Calculations on electron-attachment-induced OH loss from gas-phase WCl4(OH) giving WCl4⁻ with B2GP-PLYP-D3(BJ)//ωB97X-D3(BJ) (remark: not checked against measurements) yield a thermochemical reaction threshold ΔE(0 K) of 1.51 eV.

Calculations on a Ga atom (bonded to 5 O; 3.80 Å from the defect) at an O vacancy (charge +2; the missing O was bonded to 1 In and 2 Ga; nearest metals Ga at 2.1 Å, In at 2.2 Å, Ga at 2.4 Å, Zn at 3.0 Å and Ga at 3.0 Å) in InGaZnO4 (amorphous, quench rate = 270 K/ps) with r²SCAN (remark: not checked against measurements; a learned potential made the glass; includes a lasting rearrangement of the glass; without the cell's charged background, about 0.2 eV higher per unit of positive charge; with the core hole its sign may differ) yield an initial-state gallium 1s core-electron binding energy minus its mean value in the film without defects of -0.06 eV and an initial-state contribution to the Ga 1s binding energy shift, referenced to the same atom with no defect present of -0.02 eV.

With HSE06, we obtain for a Si vacancy defect (VSi) in β-carborundum (net spin 0 μB at charge 0 and 1 μB at charge -1, in a metastable form at charge -1) (remark: the spin is unsure; may be a broken-symmetry spin state; such values missed their lab check) a photoluminescence linewidth at 0 K for recombination of a valence-band hole with the defect in charge state -1 of 0.32 eV.

Calculations on β-phase Ga2O3 (C2/m) doped on Ga sites to Sn/(Sn + Ga) = 1.67 at.% (6.3×10²⁰ Sn atoms/cm³) (periodic array of neutral dopants, site beside 6 O, at the undoped r2SCAN lattice, site symmetry m, no spin-orbit coupling) with TASK on r²SCAN geometries (remark: not checked against measurements) yield a no. of mobile electrons per dopant atom of 1.

With binary-encounter-Bethe (BEB) theory on Hartree-Fock orbitals with an ωB97M-V threshold, we obtain for gaseous MoCl2(NCMe) (name: (acetonitrile)dichloromolybdenum) (remark: not checked against measurements; Hartree-Fock's electronic state may differ from DFT's) a total electron-impact ionization cross section Q_ion(70 eV) of 16.0 Å², a total electron-impact ionization cross section Q_ion(100 eV) of 15.7 Å², a total electron-impact ionization cross section Q_ion(200 eV) of 12.5 Å², a total electron-impact ionization cross section Q_ion(500 eV) of 7.40 Å² and a total electron-impact ionization cross section Q_ion(1000 eV) of 4.50 Å².

Calculations on a Si atom (bonded to 3 H and N) of intact adsorbed SiH3(NMe2) on 0.25 ML O(hcp)/Ru(0001)-(2×2) (coverage 0.99 per nm²) with r²SCAN on r²SCAN+rVV10 geometries (remark: at best metastable, as a reacted form is lower) yield a Q_Bader of Si (ground state) of 2.69 e, an atoms-in-molecules (AIM) charge on Si with the core vacancy present and its charge counted of 1.84 e and a Bader electrons gained by the adsorbate upon core-hole creation (overestimates the charge transfer) of 0.44.

With HSE06 (partly with r²SCAN force constants) + T-matrix and Boltzmann transport, we obtain for Ga-site Zr (ZrGa) in wurtzite gallium(III) nitride (P63mc) (charge +1, no free-carrier scattering, 1e20 defects/cm³, averaged over directions) (remark: the same calculation in r2SCAN missed its lab check on dopants that give free carriers; the defect's scattering is probably a little low; from a small supercell, whose images affect the defect strongly) a lattice thermal conductivity suppression (1 − κL/κL,0) at 300 K of 36 % and an additional thermal resistivity at 300 K of 2.3 m K/kW.

With HSE06, we obtain for O-site N (NO) in polar orthorhombic hafnium dioxide (Pca21) (in its lowest form at each charge) (remark: not checked against measurements) a minimum eigenvalue of the elastic dipole tensor P(q = -1), electron chemical potential at the VBM (positive for a defect that expands the host) of 0.6 eV, a second-largest principal value of the elastic dipole tensor Pij at q = -1 with the Fermi level at the valence band edge (positive sign for expansion) of 5.2 eV and a largest elastic dipole eigenvalue at charge -1, Fermi energy at the valence-band maximum (positive if the lattice expands) of 5.7 eV.

With ωB97M(2)//PBE0-D3(BJ), we obtain for the gas-phase reaction WBr6 + NH3 → WBr5(NH2) + HBr (remark: not checked against measurements) a reaction enthalpy change, ΔH_rxn (298 K) of 1.5 kJ/mol.

With PBEsol (partly with r²SCAN force constants) + T-matrix and Boltzmann transport, we obtain for Si-site Fe (FeSi) in β-trisilicon tetranitride (charge -1, 5 unpaired electrons, no free-carrier scattering, 1e20 defects/cm³, averaged over directions) (remark: the same calculation in r2SCAN missed its lab check on dopants that give free carriers; the defect's scattering is probably a little low; leaves out scattering by the defect's spin or reorientation; this method makes the pure crystal's conductivity far too high) a lattice thermal conductivity (T = 300 K, boundary mean free path Λb = 20 nm) of 16.4 W/mK, a lattice thermal conductivity (T = 300 K, boundary mean free path Λb = 100 nm) of 30.3 W/mK and a lattice thermal conductivity (T = 300 K, boundary mean free path Λb = 1000 nm) of 51.9 W/mK.

Calculations on a Sb atom (bonded to 3 Br) of gaseous antimony tribromide (SbBr3) (isolated molecule) with r²SCAN ΔSCF on r²SCAN+rVV10 geometries (remark: its lab check passed, but lacked some of these elements; its calibration, in a metal, may not carry over) yield a Sb 3d5/2 CEBE (vs. vacuum, calibrated to one measured line) of 537.24 eV.

With PBE0-D3(BJ)//ωB97X-D3(BJ), we obtain for the vapor-phase elimination of atomic I from SI2 to give SI (remark: not checked against measurements) a D_0 of 1.61 eV.

With RPBE on r²SCAN geometries, we obtain for La in solid solution in cubic scandium trialuminide (Pm-3m) (rich limits set by the pure elements or spontaneous vacancies, ignoring other compounds) (remark: the same calculation in r2SCAN missed its lab check) an equilibrium Ea for Al-vacancy-assisted diffusion from the ground-state site, Al-rich of 5.44 eV and a Q (V_Al mechanism, equilibrium, Sc-rich, from the most stable site) of 2.52 eV.

With CCSD(T)//ωB97X-D3(BJ), we obtain for the gas-phase ion-pair formation e⁻ + AsOCl3 → AsOCl2⁺ + Cl⁻ + e⁻ (remark: not checked against measurements) a thermochemical reaction threshold ΔE(0 K) of 8.83 eV.

With r²SCAN, we obtain for a substitutional fluorine impurity (F_O) in amorphous In-Ga-Zn-O of composition In:Ga:Zn = 2:1:2 (charge -1, as a fluoride ion, with two electrons trapped near it, with F bonded to Ga at 1.83 Å, In at 2.27 Å, Zn at 2.41 Å) (remark: a learned potential made the glass; in a larger cell the conduction band may take its electrons) a highest harmonic vibrational frequency of the defect atoms (host fixed) of 488 cm^-1 and a Bader charge of that F of -0.79 e.

Calculations on the reaction O-[C4H12NSi]* + WCl5 → O-WCl4* + [C4H12NSi]Cl at a full inhibitor layer of bis(dimethylamino)dimethylsilane (bound by SiMe2(NMe2)2 + H* → SiC4H12N* + C2H7N; 2.1 per nm²), less one molecule per cell, on amorphous SiO2 with 4.1 OH per 100 Å² of surface (1.45 nm² cell) with r²SCAN+rVV10 (remark: one patch of a glass that a learned potential made; the reference layer relaxed to a lower form; the slab has a lower form) yield a Si–Cl distance of the forming or breaking bond in the activated complex of 2.36 angstrom, a W–O distance of the forming or breaking bond in the activated complex of 2.18 angstrom, a Si–O distance of the forming or breaking bond in the activated complex of 2.20 angstrom and a W–Cl distance of the forming or breaking bond in the activated complex of 2.51 angstrom.

Calculations on the gas-phase reaction BMe2(NEtMe) → BMe2 + NEtMe with a collision-limit estimate on PBE0-D3(BJ) (remark: not checked against measurements) yield an upper limit of log10 k∞ (k∞ in s⁻¹) at 200 °C of -34.1, an upper limit of log10 k∞ (k∞ in s⁻¹) at 300 °C of -24.6 and an upper limit of log10 k∞ (k∞ in s⁻¹) at 400 °C of -17.9.

With r²SCAN, we obtain for an O atom (neighbours Ga at 1.79 Å (which has 3 O), Zn at 1.89 Å (4 O), Zn at 1.91 Å (5 O); 2.78 Å from the defect) at an O vacancy (charge +1; the missing O was bonded to 2 Ga and 1 Zn; nearest metals Ga at 1.7 Å, Ga at 1.9 Å, Zn at 2.6 Å, Zn at 2.8 Å and Ga at 3.3 Å) in amorphous GaZnO_x (Ga/Zn = 1/1) (remark: not checked against measurements; a learned potential made the glass; it may ionize in a larger cell; this form is never the stable one in HSE06) a ¹⁷O a_iso of -44.9 MHz, a smallest-magnitude ¹⁷O A-tensor principal component of -35.4 MHz, a ¹⁷O hyperfine coupling Ayy (intermediate-magnitude principal value) of -35.7 MHz and an oxygen-17 principal hyperfine parameter A of largest magnitude of -63.5 MHz.

Calculations on the aqueous equilibrium [Co(C6H4O2)(H2O)4] + C6H4O2²⁻ ⇌ [Co(C6H4O2)2]²⁻ + 4 H2O (ligand, in any protonation state: catecholate) with r²SCAN-D4/SMD//B3LYP-D4 with no outer waters (remark: the same calculation in ωB97M-V/SMD missed its lab check; the method's mean absolute error on like measurements is 8.8 log units) yield a log10 of the complex formation constant at 25 °C of 21.1.

Calculations on the reaction O-H* + HfCl4 → O-HfCl3* + HCl (first ligand exchange) on hydroxylated anatase TiO2(001) with 4.7 terminal OH/nm² (1.28 nm² cell) with RPBE//r²SCAN+rVV10 (remark: r2SCAN+rVV10 missed its lab check on barriers; a lower path may exist) yield an activation barrier from the adsorbed state of 0.27 eV, an ETS − E(separated reactants) of 0.78 eV, a reverse reaction barrier relative to the adsorbed product state of 0.52 eV and an overall energy barrier including desorption (largest rise from any state to a later one) of 0.78 eV.

With rev-vdW-DF2, we obtain for atomic H adsorbed on Al-terminated θ-CuAl2(001) precovered with 5.5 Cl per nm² (1.46 nm² cell) a shortest H–Al bond length between adsorbate and surface of 1.67 angstrom.

With scalar-relativistic LDA, we obtain for the isolated neutral Mn–Pb diatomic system (lowest electronic state found, relative to the separate atoms) (remark: not checked against measurements) an interaction energy at a separation of 0.8 Å of 465.3 eV and an interaction energy at a separation of 0.9 Å of 289.5 eV.

Calculations on the gas-phase dissociative electron attachment e⁻ + TeCl(NMe2) → Te(NMe2)⁻ + Cl with B2GP-PLYP-D3(BJ)//ωB97X-D3(BJ) (remark: not checked against measurements) yield a thermochemical reaction threshold ΔE(0 K) of 1.13 eV.

Calculations on the reaction Ir(EtCp)(chd)* → Ir(chd)* + (EtCp)* on Ir(111) precovered with 1.2 (EtCp) per nm² (1.61 nm² cell, chd: 1,3-cyclohexadiene) with harmonic transition-state theory on rev-vdW-DF2 (remark: this method missed its lab check on clean surfaces' barriers; DFT didn't follow the whole path; the saddle is mainly another motion than the bond's breaking; may be too fast, as any rise to the separated fragments isn't counted) yield a log10(kf/s⁻¹) at 200 °C of 5.3, a log10(kf/s⁻¹) at 300 °C of 6.4 and a log10(kf/s⁻¹) at 400 °C of 7.2.

With unimolecular rate theory on ωB97M-V//PBE0-D3(BJ), we obtain for gaseous HfCl3 (10 Pa in 100 Pa of N2) (remark: this method missed its lab check on main-group rates; spin-contaminated) a log10(k_max / s⁻¹) for total one-step unimolecular decomposition at 100 °C, with k_max an upper bound of -53.6, a log10(k_max / s⁻¹) for total one-step unimolecular decomposition at 200 °C, with k_max an upper bound of -39.5, a log10(k_max / s⁻¹) for total one-step unimolecular decomposition at 300 °C, with k_max an upper bound of -30.4 and a log10(k_max / s⁻¹) for total one-step unimolecular decomposition at 400 °C, with k_max an upper bound of -24.1.

Calculations on the reaction NbCp(CO)4* → Nb(CO)4* + (Cp)* on Si-terminated NbSi2(10-12) with harmonic transition-state theory on optB88-vdW//rev-vdW-DF2 (remark: the same calculation in rev-vdW-DF2 missed its lab check on barriers; the barrier may be far too high, as the path may not begin at the reactant's lowest pose) yield a log10(kf/s⁻¹) at 200 °C of 2.3, a log10(kf/s⁻¹) at 300 °C of 4.2, a log10(kf/s⁻¹) at 400 °C of 5.5 and a log10 of the probability of reaction per surface impingement from the gas at 300 °C of -2.5.

With PBEsol, we obtain for layer-ordered wurtzite AlN with Sc on 25% of cation sites, all in every second (0001) cation layer (stress-free, Al36Sc12N48 cell) a piezoelectrically stiffened longitudinal sound velocity along the c axis of 9.21 km/s.

Calculations on the reaction CN* → C* + N* on Rh(111) precovered with 6.0 N per nm² (1.01 nm² cell) with harmonic transition-state theory on optB88-vdW//rev-vdW-DF2 (remark: the same calculation in rev-vdW-DF2 missed its lab check on clean surfaces' barriers; the layer has a lower arrangement that the search missed) yield a log10(kf/s⁻¹) at 200 °C of -12.8, a log10(kf/s⁻¹) at 300 °C of -8.5 and a log10(kf/s⁻¹) at 400 °C of -5.4.

Calculations on an O vacancy holding one H in amorphous In-Ga-Zn oxide (In:Ga:Zn = 5:1:6) (Fermi level at the conduction band minimum, against ½O2 and ½H2) with DD-PBE0 (remark: a learned potential made the glass; not checked against measurements; some of its traps are shallow in r2SCAN, and may ionise in a larger cell) yield a site-to-site standard deviation of the formation energy in charge state -1 of 0.67 eV.

Calculations on the gas-phase reaction ZnCl(NHiPr) → ZnHCl + HN=CMe2 with transition-state theory on PBE0-D3(BJ) (remark: not checked against measurements) yield a log10(k∞/s⁻¹) at 200 °C of -5.0, a log10(k∞/s⁻¹) at 300 °C of -1.8 and a log10(k∞/s⁻¹) at 400 °C of 0.4.

With r²SCAN+rVV10, we obtain for HfO2 (polar orthorhombic Pca2₁) doped with Sr on 3.12% of the cation sublattice and charge-balanced by vacancies on 1.56% of O sites (clamped to the polar phase's (111) plane at -3% biaxial strain, in its own lowest orientation, one quasi-random Hf31SrO63 cell) a crystal volume per cation-sublattice site of 32.20 Å³ and a (σxx + σyy)/2 with z along the plane normal, tensile positive of -13.3 GPa.

With rev-vdW-DF2, we obtain for solid Cu2(C10H22N3)2 (C10H22N3 has SMILES CC(C)N=C([N-]C(C)C)NC(C)C) (molecular crystal, space group C2/c, 2 formula units per primitive cell) a density of 1.320 g/cm^3 and a unique-axis cell parameter of 5.857 angstrom.